the mean of r²SCAN and BEEF-vdW gives O2 on 1 ML Mo/W(110) at an oxygen coverage of 1/2 ML an O2 dissociation barrier of 0.00 eV, an adsorption energy of dissociatively adsorbed O2 of -6.96 eV and a work function of the surface without the incoming O2 of 5.30 eV.

BEEF-vdW (VASP) predicts that O2 on V(110), with oxygen at 1/2 ML has an O2 dissociation barrier of 0.00 eV, an adsorption energy of dissociatively adsorbed O2 of -7.60 eV and a work function of the surface without the incoming O2 of 5.58 eV.

r²SCAN (VASP, free layers: 2, k points: 12, layers: 4) predicts that O2 on O-covered Pt(111) (θO = 3/4 ML) at a strain of +3% has an O2 dissociation barrier of 1.48 eV, an adsorption energy of dissociatively adsorbed O2 of 0.61 eV and a work function of the surface without the incoming O2 of 6.37 eV.

HSE06 (VASP) gives O2 on Nb(110), bare an O2 dissociation barrier of 0.11 eV, an adsorption energy of dissociatively adsorbed O2 of -10.07 eV and a work function of the surface without the incoming O2 of 4.67 eV.

BEEF-vdW (VASP, free layers: 2, k points: 12, layers: 4, spin orbit: False) gives O2 on Pt_ML/Ir(111) (θO = 3/8 ML, O away from the pair) an O2 dissociation barrier of 1.11 eV, an adsorption energy of dissociatively adsorbed O2 of 0.87 eV and a work function of the surface without the incoming O2 of 6.38 eV.

BEEF-vdW (VASP, free layers: 2, k points: 12, layers: 4) gives O2 on Mo(110), with oxygen at 1/4 ML an O2 dissociation barrier of 0.00 eV, an adsorption energy of dissociatively adsorbed O2 of -6.94 eV and a work function of the surface without the incoming O2 of 4.93 eV.

the mean of r²SCAN and BEEF-vdW gives O2 on the bare Pd(111) surface an O2 dissociation barrier of 0.00 eV, an adsorption energy of dissociatively adsorbed O2 of -2.33 eV and a work function of the surface without the incoming O2 of 5.37 eV.

the mean of r²SCAN and BEEF-vdW gives O2 on 1 ML Pd/Au(111) at an oxygen coverage of 1/4 ML an O2 dissociation barrier of 0.57 eV, an adsorption energy of dissociatively adsorbed O2 of -1.66 eV and a work function of the surface without the incoming O2 of 5.76 eV.

BEEF-vdW (Quantum ESPRESSO, free layers: 2, k points: 12, layers: 4) gives O2 on the (111) face of aluminum with 3/8 of a monolayer of O adatoms at sites neighboring the pair an O2 dissociation barrier of 0.00 eV, an adsorption energy of dissociatively adsorbed O2 of -9.78 eV and a work function of the surface without the incoming O2 of 4.26 eV.

the mean of r²SCAN and BEEF-vdW predicts that O2 on the bare Ti(0001) surface has an O2 dissociation barrier of 0.00 eV, an adsorption energy of dissociatively adsorbed O2 of -12.06 eV and a work function of the surface without the incoming O2 of 4.53 eV.

the mean of r²SCAN and BEEF-vdW predicts that O2 on a clean Rh monolayer on Ir(111) has an O2 dissociation barrier of 0.00 eV and an adsorption energy of dissociatively adsorbed O2 of -3.82 eV.

BEEF-vdW (VASP, free layers: 2, k points: 12, layers: 4) predicts that O2 on Co(0001) precovered with 1/2 ML O has an O2 dissociation barrier of 0.53 eV, an adsorption energy of dissociatively adsorbed O2 of -1.60 eV and a work function of the surface without the incoming O2 of 6.58 eV.

HSE06 (our DFT code) predicts that O2 on a monolayer of Pd on Ru(0001), with oxygen at 1/4 ML has an O2 dissociation barrier of 1.53 eV, an adsorption energy of dissociatively adsorbed O2 of 0.48 eV and a work function of the surface without the incoming O2 of 6.17 eV.

r²SCAN (our DFT code) gives O2 on W(110), with oxygen at 1/4 ML an O2 dissociation barrier of 0.00 eV, an adsorption energy of dissociatively adsorbed O2 of -8.36 eV and a work function of the surface without the incoming O2 of 4.81 eV.

BEEF-vdW (Quantum ESPRESSO) predicts that O2 on 1 ML Rh/Pt(111) at an oxygen coverage of 3/4 ML has an O2 dissociation barrier of 0.61 eV, an adsorption energy of dissociatively adsorbed O2 of -2.41 eV and a work function of the surface without the incoming O2 of 6.80 eV.

BEEF-vdW (VASP) predicts that O2 on 1 ML Ru/Re(0001) at an oxygen coverage of 3/4 ML has an O2 dissociation barrier of 0.40 eV, an adsorption energy of dissociatively adsorbed O2 of -2.88 eV and a work function of the surface without the incoming O2 of 6.60 eV.